crystal & symmetry & system & functional & remark & result \\
\hline
a-HfO$_2$ (6.7 OH/nm²) & - & reaction Ti(NMe2)4 → Ti(NMe2)3* + NMe2* (Ti(NMe2)4 = tetrakis(dimethylamido)titanium), surface cell area 1.19 nm², p = 10 Pa & transition-state theory on optB88-vdW//r2SCAN+rVV10 & r2SCAN+rVV10 missed its lab check on sticking probabilities; a lower path may exist; includes a rearrangement of the surface; one patch of a glass that a learned potential made; the product can fall back, so it assumes a further step that takes 1 s; with estimated vibrations & log10 of the net rate per site in s⁻¹, ignoring competing reactions (150 °C) -11.1; log10 of the net rate per site in s⁻¹, ignoring competing reactions (250 °C) -12.1; log10 of the net rate per site in s⁻¹, ignoring competing reactions (350 °C) -13.2; log10 of the net rate per site in s⁻¹, ignoring competing reactions (450 °C) -14.0 \\
low-density a-InGaZnO$_4$ (ρ = 5.24 g/cm³) & - & O atom (bonded to 2 In, 1 Ga and 1 Zn; 3.41 Å from the defect) at interstitial H (charge +1; as a hydroxyl; nearest metals Ga at 2.4 Å, Zn at 2.5 Å, In at 2.9 Å, Zn at 2.9 Å and Zn at 3.0 Å) & HSE06 on r2SCAN geometries & such values missed their lab check; a learned potential made the glass; includes a lasting rearrangement of the glass & quadrupole coupling C_Q of ¹⁷O 2.25 MHz \\
Cl on Si sites of the (011) twin boundary in the C54 polymorph of TiSi$_2$ & - & 0.88 solute atoms per square nanometre, a-axis shortest, c-axis longest & PBEsol + Landauer transport & the same calculation in r2SCAN missed its lab check on pure metals' clean boundaries & specific resistance added to the clean boundary's 0.165 fΩ m²; specific resistance 0.944 fΩ m²; mean electron reflection probability 36.6 %; Landauer conductance per area 0.3877 ×10¹⁵ S/m² \\
amorphous Ga-Zn mixed oxide with a molar Ga-to-Zn ratio of 1:1 & - & Zn atom (neighbours O at 1.88, 1.90, 2.05 and 2.23 Å; nearest metal Zn at 3.01 Å; 3.4 Å from the defect) at an O vacancy holding one H (charge 0; as H on metal; the missing O was bonded to 2 Ga and 1 Zn; nearest metals Zn at 1.8 Å, Ga at 1.9 Å, Zn at 2.5 Å, Ga at 2.8 Å and Ga at 3.3 Å) & r2SCAN & a learned potential made the glass; this form is never the stable one in HSE06 & net s spin on the atom (in its PAW sphere) 0.002 electrons; net p spin on the atom (in its PAW sphere) 0.001 electrons; net d spin on the atom (in its PAW sphere) 0.002 electrons \\
unsupported 6-cation-layer ZrO$_2$ (010) slab cleaved from the monoclinic P21/c phase & - & double-sided NH$_3$ adsorption, 2 per side per 27 Å² cell & PBEsol on r2SCAN+rVV10 geometries & not checked against measurements; sensitive to the arrangement of H & magnitude of the difference between its faces' vacuum levels 0.01 eV \\
gas-phase dissociation Hf(OEt)3⁻ → Hf(OEt)2⁻ + OEt & - & - & ωB97M-V//ωB97X-D3(BJ) & not checked against measurements; a structure keeps a stray imaginary mode & dissociation energy at 0 K 4.94 eV \\
SiO2 on Si0.75Ge0.25(001) strained to Si & - & O atom (bonded to 2 Si at 1.61 to 1.63 Å with an angle of 166°; 1.6 Å from the defect's centre; 0.4 Å into the amorphous SiO2 from the interface) at a Si dangling bond (backed by two Si and one O) (charge 0; spin moment 1 μB; 0.8 Å into the Si0.75Ge0.25 from the interface) in a stack & PBEsol ΔSCF on HSE06 geometries & atoms' shifts narrowly missed their lab check; one small model of the interface; the alloy is an ordered stand-in & initial-state part of the O 1s shift (relative to the same atom without the defect) 0.20 eV; final-state (screening) part of the O 1s shift (relative to the same atom without the defect) -0.23 eV \\
α-cristobalite SiO2(101) with 4.9 Si-H per nm² & - & band of the Si-H stretch of SiH bonded to three O (8 modes per cell), cell covering 1.6 square nanometres & rev-vdW-DF2 & not checked against measurements & infrared intensity (per cell, field normal to the surface) 260 km/mol \\
gaseous SiH2(NEtMe)⁻ & - & singlet, anion of: (ethylmethylamido)dihydridosilicon & ωB97X-D3(BJ) & - & Hirshfeld charge on the Si atom -0.26 e; least positive Hirshfeld charge on one lone H on the central Si -0.17 e; most positive Hirshfeld charge on one lone H on the central Si -0.16 e; Hirshfeld charge on the ethylmethylamido ligand -0.41 e \\
Mo on pristine free-standing 1L h-BN (single atom) & - & at the relaxed adatom position & r2SCAN+rVV10 & this method missed its lab check & distance from the sheet's mid-plane 3.03 Å \\
rock-salt MgO with 3 Be for Mg in 16 formula units & - & one quasi-random cell, stress-free & HSE06 on r2SCAN+rVV10 geometries & not checked against measurements & energy relative to 0.812 rock-salt MgO + 0.188 wurtzite BeO 255.0 meV per formula unit \\
wurtzite GaN & P6$_3$mc & $\mathrm{Vac_{N}}$-$\mathrm{H_{i}}$ complex, total magnetic moment 1 μB for q = +1 and 0 μB for q = 0 & HISS & one charge is never the lowest (negative U); such values missed their lab check & vertical emission energy if radiative (electron capture at charge +1) 0.32 eV; vertical photoionization energy (electron release from charge 0) 2.70 eV; vertical emission energy if radiative (hole capture at charge 0) 1.35 eV; vertical photoionization energy (hole release from charge +1) 3.74 eV \\
normal Si-O bond near the interface of a-HfO$_2$ on a-SiO$_2$ & - & 1.3 Å into the amorphous SiO2 from interface 1, total charge 0, reaction: Si-O + a free H atom → Si• + H-O & RPBE & one path at one site in one model; the bonds that change differ from those named; an end point may not be fully relaxed; not checked against measurements & energy of the initial state relative to the neutral site alone and a free H atom 0.26 eV \\
MgAl$_2$O$_4$ in non-crystalline form & - & reaction Mg-O + H2O → Mg-OH + H-O of one molecule with one Mg-O bond, at one 2.14 Å bond picked for a low product, with the attacked Mg bonded to 5 O, and the leaving O to 2 Al and 2 Mg at angles of 106°, 116° and 130° to the bond & transition-state theory on r2SCAN+rVV10 & not checked against measurements; a learned potential made the glass; other bonds change too; may be several orders of magnitude too high; the search is unsure in glasses with a metal; no tunnelling or back reaction & log10 of the rate constant in s⁻¹ (once the molecule is beside the bond, 25 °C) 5.2 \\
Si2N2O & Cmc21 & P on Si's site next to interstitial H, charge -2, atom: P with 2 N at 1.78 to 1.82 Å and 1 Si at 2.28 Å, part of the defect & r2SCAN & - & Bader charge of P (ground state) 0.66 e \\
Mo in place of one Ti atom 2.2 Å below the Ti(0001) surface & - & - & BEEF-vdW on rescaled rev-vdW-DF2 geometries & the same calculation in rev-vdW-DF2 missed its lab check on pure metals; magnetic, but relaxed without spin; reference state: run without spin, though it may be magnetic & segregation energy (from the like site 4.5 Å deep, negative if this site is favored) -0.05 eV \\
the reaction Ru(C2H4)Cl3* → RuCl3* + C2H4* on Al-terminated RuAl(100) & - & - & RPBE//rev-vdW-DF2 & the program warned about an electronic state & activation barrier from the adsorbed reactant 1.34 eV \\
first intermediate formed when HF$_2$⁻ cleaves the Si-N bond of SiF$_3$-NHSiH$_3$ (a silicon nitride model cluster) in water & - & no further explicit waters, etchant at 1 mol/L, associative path; at this point: adduct & ωB97M-V/SMD//B3LYP-D4 & - & Si-N Wiberg bond order (bond to the leaving group) 0.79; intrinsic atomic orbital charge on the central Si 2.00 e; intrinsic atomic orbital charge on the leaving N -1.20 e \\
the reaction H2* → 2 H* on Ir(111) precovered with 2.5 (EtCp) per nm² & - & 1.61 nm² cell & harmonic transition-state theory on optB88-vdW//rev-vdW-DF2 & the same calculation in rev-vdW-DF2 missed its lab check on clean surfaces' barriers; it may split as it lands; the saddle is mainly another motion than the bond's breaking & log10 of the forward rate constant in s⁻¹ (200 °C) 7.0; log10 of the forward rate constant in s⁻¹ (300 °C) 7.9; log10 of the forward rate constant in s⁻¹ (400 °C) 8.4 \\
zincblende Si$_{0.5}$Ge$_{0.5}$ & F$\bar{4}$3m & $\mathrm{Cu_{Si}}$ defect, an ordered alloy, charge 0, spin 1/2, about Cs symmetry, nucleus: Ge with 1 Cu at 2.33 Å and 3 Si at 2.38 to 2.41 Å, 3.85 Å from the atom with the most spin & PBEsol on HSE06 geometries & not the lowest state that a search found; not HSE06's ground state; probably depends on the cell's size; a mean over unlike nuclei or directions; sensitive to the k-mesh & net spin on the atom (in its Voronoi cell) 0.053 electrons \\
fluorine-passivated Si(100)-2×1 surface with a single F on every dimer atom & - & surface F atom (bonded to Hf of the adsorbate; 0.2 Å below the adsorbate-free surface's top heavy atom) beside reacted HfCl4 (split into Cl3FHf (with F from the slab, on F) and Cl (on Si)), coverage 0.85 × 10¹⁴ cm⁻² & HSE06 ΔSCF on r2SCAN+rVV10 geometries & its lab check passed, but had no case like this; other products may be lower & core-level F 1s binding energy (from the vacuum level of the adsorbate-free surface, calibrated to one measured line) 690.72 eV \\
a 5-atom Pd cluster on Mo(110) & - & lowest form found, unreacted with the surface & r2SCAN+rVV10 & this method missed its lab check; this method wrongly makes the bulk metal magnetic & energy per atom relative to the bulk metal -0.51 eV \\
HfZrO4 & Pc & vacancy of Zr next to interstitial H, an ordered alloy, in its lowest form at each charge & r2SCAN & not checked against measurements & transition level above valence band (-1/-3) 0.82 eV; pressure coefficient of the transition level's height above the valence band (-1/-3) 6 meV/GPa; pressure coefficient of the transition level's depth below the conduction band (-1/-3) 7 meV/GPa \\
NbP & I4$_1$md & free-standing wire, 0.78 nm across and running along [100],, 10-atom Nb$_5$P$_5$ repeat unit & r2SCAN & this method missed its lab check on elements' work functions & work function 4.18 eV \\
β-Si$_3$N$_4$ & P6$_3$/m & $\mathrm{S_{N}}$ defect, N site type: 3 × Si at mean 1.74 Å, spin polarization 1 μB at q = -2 and 0 μB at q = -3, metastable minimum used for q = -3 & HISS & it has rearranged away from the named sites; one charge is never the lowest (negative U); such values missed their lab check & vertical emission energy if radiative (electron capture at charge -2) 0.32 eV; vertical photoionization energy (electron release from charge -3) 2.59 eV; vertical emission energy if radiative (hole capture at charge -3) 4.04 eV; vertical photoionization energy (hole release from charge -2) 6.31 eV \\
gaseous WH2(HCOO)Cp & - & - & PW6B95-D3(BJ)//ωB97X-D3(BJ) & - & energy of the triplet relative to the singlet 29.5 kJ/mol \\
[Zn(C$_2$H$_2$N$_3$)(H$_2$O)$_5$]⁺(aq) & - & octahedral, singlet, ligand bound by 1 ring N; ligand, in any protonation state: 1,2,4-triazole & B3LYP-D4/C-PCM with no outer waters & - & highest harmonic wavenumber 3830 cm-1 \\
O-terminated TiN(111) with 1 ML O on the sites of the next N layer and H on 1/3 of the O atoms & - & reaction O-H* + MoCl5 → O-MoCl4* + HCl, cell footprint 0.93 nm² & optB88-vdW//r2SCAN+rVV10 & not checked against measurements & reaction energy (from the separated reactants to the adsorbed products) -1.06 eV; reaction energy (from the separated reactants to the separated products) -0.94 eV; desorption energy of the gaseous product 0.13 eV \\
Ti$_5$Si$_3$ & P6$_3$/mcm & $\mathrm{Pt_{Si}}$ defect, rich limits from the elemental reference phases or the onset of spontaneous vacancy formation, neglecting secondary compound phases & RPBE on r2SCAN geometries & not checked against measurements; a lower electronic state may exist & solution energy (Ti-rich, Pt from bulk Pt) -1.57 eV; solution energy (Si-rich, Pt from bulk Pt) 0.44 eV \\
InP(110) (initially clean) + 8.2 HCl(ads) per nm² & - & simulation cell with a 1.47 nm² cross-section parallel to the surface & r2SCAN+rVV10 & a rebuilt layer, which a real surface needn't reach; from a provisional projection & mean ICOHP of the intact back bonds to P before the modification (lifted surface In bonded to 2 Cl of the added atoms) -5.07 eV; mean ICOHP of the intact back bonds to P after the modification (lifted surface In bonded to 2 Cl of the added atoms) -4.52 eV \\
Cu$_2$O & Pn$\bar{3}$m & $\mathrm{Zn_{Cu}}$ defect, global-minimum configuration found for each charge state & HSE06 & not checked against measurements & transition level above valence band (+1/0) 1.38 eV; pressure coefficient of the transition level's height above the valence band (+1/0) 4 meV/GPa; pressure coefficient of the transition level's depth below the conduction band (+1/0) 19 meV/GPa \\
bare (0001)-oriented ruthenium surface & - & C atom (in C2H5Ga; bonded to 2 H, C and Ga) of reacted GaEt3 (split into C2H5Ga (on Ru) and 2 × C2H5 (on Ru)), coverage 0.99 × 10¹⁴ cm⁻² & PBEsol ΔSCF on r2SCAN+rVV10 geometries & not checked against measurements; other products may be lower & core-level C 1s binding-energy shift (relative to C bonded to 2 H, C and Ga in gaseous GaEt3, after adding the adsorbate-free surface's work function) -0.55 eV \\